r2SCAN+rVV10 run on 2×1-reconstructed clean Si(001), reaction Si2H6(g) → Si2H5* + H* (dissociative adsorption; Si2H5 goes to the C atom and H to the Si atom) at the two atoms of one dimer (bare Si and bare C), slab model with a 2.36 nm² lateral cell finished: new Si-C bond length in the product = 1.89 angstrom, new H-Si bond length in the product = 1.49 angstrom